r2SCAN run on Ga3Zr5B (space group P63/mcm) finished: formation energy per atom = -0.67 eV per atom